Simulation summary

SiBr$_{2}$Cl* → SiBrCl* + Br* on Si-terminated HfSi(210) (b < c < a) by rev-vdW-DF2 (remark: this method missed its lab check) → E$_{a}$ from the adsorbed reactant 0.06 eV
reaction Mo(CH2CHCH2)Cp(CO)2* → Mo(cyclo[CCHCHCHCH])(CH2CHCH2)(CO)2* + H* on Mo(110) precovered with 4.6 NH per nm², 1.75 nm² cell by optB88-vdW//rev-vdW-DF2 (remark: the same calculation in rev-vdW-DF2 missed its lab check on clean surfaces' barriers; the barrier may be too high, as the path starts above the reactants' lowest state) → E$_{a}$ from the adsorbed reactant 1.62 eV, apparent activation barrier, referenced to the gas-phase reactant -2.85 eV, coverage-induced shift of the transition-state energy from its clean-surface value, both relative to the gas phase 0.96 eV
*AlH(CH$_{3}$)$_{2}$ → *AlH(CH$_{3}$) + *CH$_{3}$ on the Al-terminated (10-11) facet of Ni$_{2}$Al$_{3}$ by optB88-vdW//rev-vdW-DF2 (remark: the same calculation in rev-vdW-DF2 missed its lab check) → E$_{a}$ from the adsorbed reactant 0.27 eV, apparent activation barrier, referenced to the gas-phase reactant -1.63 eV
HCOOH* decomposition to HCOO* and H* on the (211) face of rhodium carrying 1.7 acetylacetonate groups per square nanometer, 1.78 nm² cell, acac: acetylacetonate by optB88-vdW//rev-vdW-DF2 (remark: the same calculation in rev-vdW-DF2 missed its lab check on clean surfaces' barriers) → E$_{a}$ from the adsorbed reactant 0.30 eV, E$_{a}$ of the reverse step, with the products adsorbed apart as the reference 1.18 eV
the reaction Hf(NH3)I4* → HfI4* + NH3* on Hf/N-terminated HfN(100) by rev-vdW-DF2 (remark: this method missed its lab check; only an estimate, as no saddle converged) → E$_{a}$ from the adsorbed reactant 0.90 eV
Si$_{3}$H$_{8}$* dissociation into SiH$_{3}$SiHSiH$_{3}$* and H* on Si-terminated TaSi$_{2}$(10-12) with 15.7 preadsorbed F atoms per nm², 1.53 nm² cell by r2SCAN+rVV10//rev-vdW-DF2 (remark: the same calculation in rev-vdW-DF2 missed its lab check on clean surfaces' barriers; the surface itself rearranges; the layer rearranges into a lower form than its reference; an adsorbed state may be short-lived; it may split as it lands; the layer has a lower arrangement that the search missed; counts from the reactant's rearranged layer; the top may be too high, as its layer is in a higher form than the reactant's; the search may have missed a lower arrangement of the layer; may include a further rebuilding of the surface) → E$_{a}$ from the adsorbed reactant 1.19 eV
step Ru(p-cymene)(C6H8)* → Ru(cyclo-C(C(CH$_{3}$)$_{2}$)CHCHC(CH$_{3}$)CHCH)(C6H8)* + H* on Ru(0001) + 5.7 CO/nm², 1.59 nm² cell, chd: 1,3-cyclohexadiene, cymene: p-cymene by rev-vdW-DF2 (remark: this method missed its lab check on clean surfaces' barriers) → E$_{a}$ from the adsorbed reactant 0.43 eV, coverage-induced shift of the transition-state energy from its clean-surface value, both relative to the gas phase -0.05 eV
N transfer from adsorbed N$_{2}$O to the surface, leaving adsorbed NO, on Ir(111) already bearing 1.9 MeCp ligands per square nanometer, 1.61 nm² cell by r2SCAN+rVV10//rev-vdW-DF2 (remark: the same calculation in rev-vdW-DF2 missed its lab check on clean surfaces' barriers; the barrier may be too high, as the path starts above the reactants' lowest state) → E$_{a}$ from the adsorbed reactant 0.76 eV, E$_{a}$ of the reverse step, with the products adsorbed apart as the reference 1.87 eV, apparent activation barrier, referenced to the gas-phase reactant -0.29 eV
Al(CH$_{3}$CH(CH$_{2}$)CH$_{3}$)2Cl* → Al(CH$_{3}$CH(CH$_{2}$)CH$_{3}$)Cl* + CH$_{3}$CH(CH$_{2}$)CH$_{3}$* on the Al/Ru-terminated RuAl(110) surface by optB88-vdW//rev-vdW-DF2 (remark: the same calculation in rev-vdW-DF2 missed its lab check) → E$_{a}$ from the adsorbed reactant 0.23 eV, apparent activation barrier, referenced to the gas-phase reactant -2.37 eV
the reaction CoCp2* → Co(cyclo[CCHCHCHCH])(Cp)* + H* on Co/Si-terminated CoSi(100) precovered with 3.8 I per nm², 1.56 nm² cell by rev-vdW-DF2 (remark: this method missed its lab check on clean surfaces' barriers; the search may have missed a lower arrangement of the layer) → E$_{a}$ from the adsorbed reactant 0.32 eV, coverage-induced shift of the transition-state energy from its clean-surface value, both relative to the gas phase -0.70 eV
CH$_{3}$C(C)NH$_{2}$(ads) → CH$_{2}$C(C)NH$_{2}$(ads) + H(ads) on CoSi$_{2}$(110) with mixed Co/Si termination by rev-vdW-DF2 (remark: this method missed its lab check; the barrier may be too low, as DFT didn't follow the whole path) → E$_{a}$ from the adsorbed reactant 1.12 eV
Al(C$_{2}$H$_{5}$)Cl* → Al(C$_{2}$H$_{5}$)* + Cl* on θ-CuAl$_{2}$(101) (Al/Cu-terminated) by rev-vdW-DF2 (remark: this method missed its lab check; the surface itself rearranges) → E$_{a}$ from the adsorbed reactant 0.25 eV
elementary step SiH$_{3}$CH$_{3}$* → SiH$_{2}$CH$_{3}$* + H* on NiSi(111) (Ni/Si termination, PF$_{3}$ precoverage 2.6 nm⁻²), 1.16 nm² cell by rev-vdW-DF2 (remark: this method missed its lab check on clean surfaces' barriers) → E$_{a}$ from the adsorbed reactant 0.52 eV, apparent activation barrier, referenced to the gas-phase reactant 0.14 eV, coverage-induced shift of the transition-state energy from its clean-surface value, both relative to the gas phase 0.34 eV
*CHNH$_{2}$ → *CNH$_{2}$ + *H on NiAl(100) (Al-terminated) by optB88-vdW//rev-vdW-DF2 (remark: the same calculation in rev-vdW-DF2 missed its lab check) → E$_{a}$ from the adsorbed reactant 1.42 eV
hydrogen transfer from cyclo[C(CH$_{3}$)(SiH$_{2}$)CHCHCHCH]* to the Si-terminated ZrSi$_{2}$(021) surface (axes c < a < b), giving cyclo[C(CH$_{3}$)(SiH)CHCHCHCH]* + H* by optB88-vdW//rev-vdW-DF2 (remark: the same calculation in rev-vdW-DF2 missed its lab check; the barrier may be too low, as DFT didn't follow the whole path) → E$_{a}$ from the adsorbed reactant 0.54 eV
reaction Ti(N(CH3)2)3(Cp)* → Ti(cyclo[CCHCHCHCH])(N(CH3)2)3* + H* on Si-terminated C54-TiSi2(111) precovered with 8.8 Cl per nm², 1.82 nm² cell by rev-vdW-DF2 (remark: this method missed its lab check on clean surfaces' barriers; the surface itself rearranges; the layer rearranges into a lower form than its reference; an adsorbed state may be short-lived; counts from the reactant's rearranged layer; the top may be too high, as its layer is in a higher form than the reactant's; may include a further rebuilding of the surface) → E$_{a}$ from the adsorbed reactant 2.97 eV
the reaction MoO2Cl2* → MoOCl2* + O* on Si-terminated Mo3Si(110) precovered with 14.8 H per nm², 1.35 nm² cell by rev-vdW-DF2 (remark: this method missed its lab check on clean surfaces' barriers; the layer rearranges into a higher form than its reference, and a lower one may exist; an adsorbed state may be short-lived; a lower path, on which other bonds change too, may exist) → E$_{a}$ from the adsorbed reactant 0.95 eV
fragmentation of surface-bound Al(CH$_{3}$)$_{3}$ into Al(CH$_{3}$)$_{2}$ and CH$_{3}$ adsorbates on Al-terminated Al$_{3}$Ta(110) after preadsorption of 5.7 × 10¹⁴ I atoms/cm², 1.4 nm² cell by r2SCAN+rVV10//rev-vdW-DF2 (remark: the same calculation in rev-vdW-DF2 missed its lab check on clean surfaces' barriers; the layer rearranges into a higher form than its reference, and a lower one may exist; it may split as it lands; only an estimate, as no saddle converged) → E$_{a}$ from the adsorbed reactant 0.48 eV
the reaction cyclo[CH(O)CHCHCHCH]* → (Cp)* + O* on Pt(111) by optB88-vdW//rev-vdW-DF2 (remark: the same calculation in rev-vdW-DF2 missed its lab check) → E$_{a}$ from the adsorbed reactant 1.07 eV
surface reaction Zr(CH$_{3}$)* → Zr(CH$_{2}$)* + H* on aluminum-terminated D023-ZrAl$_{3}$(110) by rev-vdW-DF2 (remark: this method missed its lab check; the barrier may be too low, as DFT didn't follow the whole path) → E$_{a}$ from the adsorbed reactant 0.83 eV
the reaction PtCl2(CO)2* → PtCl(CO)2* + Cl* on Si-terminated PtSi(011) (axes b < a < c) precovered with 5.7 Cl per nm², 1.58 nm² cell by rev-vdW-DF2 (remark: this method missed its lab check on clean surfaces' barriers; the saddle has no imaginary mode on a rigid slab; the surface itself rearranges; the saddle is mainly another motion than the bond's breaking) → E$_{a}$ from the adsorbed reactant 1.50 eV, apparent activation barrier, referenced to the gas-phase reactant 1.08 eV
Al(CH$_{3}$)Cl* → Al(CH$_{3}$)* + Cl* step on the (001) face of Al/Cu-terminated η2-CuAl, indexed with b < c < a by RPBE//rev-vdW-DF2 → E$_{a}$ from the adsorbed reactant 0.53 eV
reaction NiCp(NO)* → Ni(Cp)* + NO* on Si-terminated NiSi2(111) precovered with 2.6 N(CH3)2 per nm², 1.15 nm² cell by r2SCAN+rVV10//rev-vdW-DF2 (remark: the same calculation in rev-vdW-DF2 missed its lab check on clean surfaces' barriers) → E$_{a}$ from the adsorbed reactant 0.30 eV, apparent activation barrier, referenced to the gas-phase reactant -1.20 eV
the reaction SiF4* → SiF3* + F* on Ru/Si-terminated CsCl-type RuSi(110) precovered with 12.3 F per nm², 0.97 nm² cell by r2SCAN+rVV10//rev-vdW-DF2 (remark: the same calculation in rev-vdW-DF2 missed its lab check on clean surfaces' barriers; the surface itself rearranges; the layer rearranges into a lower form than its reference; an adsorbed state may be short-lived; the layer has a lower arrangement that the search missed; counts from the reactant's rearranged layer; may include a further rebuilding of the surface) → E$_{a}$ from the adsorbed reactant 2.09 eV